Simulation summary

A neutral selenium vacancy (VSe) (site 2 of 3) in Mo2WS3Se3 in P3m1 (36-atom cell) was studied in vdW-DF3-opt1, where its calculated widest gap near the Fermi level equals 0.219 eV and its calculated gap between filled and empty levels equals 0.219 eV.
CoPt3 in P4/mmm was studied in WC, where its calculated band gap equals 0.00 eV.
Within MACE-MPA-0 (machine-learned potential), Ti8HfNi9 in P31m is found to have an energy of formation of -0.37 eV/atom.
A (101) film of Co2PtNi2Al5 (about 8 Å thick (on the ordered crystal's own axes), with Fe for the outermost Al) was studied in PBEsol, where its mean distance to the nearest neighbour equals 2.433 Å, its height between the outermost atoms equals 7.738 Å and its distance from a replaced site to the nearest atom of the rest of the film equals 2.350 Å.
Within EAM (force field), CuNi6Fe5 in Cmmm (remark: without LO-TO splitting) is found to have a top optical phonon of 298 cm-1.
Al2InB2As5 in Cm was studied in PBEsol, where its shear modulus (Hill average) equals 49.74 GPa, its Young's modulus (Hill average) equals 124.1 GPa, its Poisson's ratio (Hill average) equals 0.247, its Vickers hardness (empirical estimate) equals 7.511 GPa, its longitudinal speed of sound in a polycrystal equals 5.558 km/s and its transverse speed of sound in a polycrystal equals 3.221 km/s.
Indium-site ruthenium (RuIn) in damiaoite (In2Pt) (1 in 16) was studied in r²SCAN, where its density of states within about 0.4 eV of the Fermi level equals 0.400 states/eV per atom.
Bismuth-site antimony (SbBi) (11-fold site) in a sheet of BiCu (1 in 16) was studied in r²SCAN+SOC, where its work function equals 3.78 eV.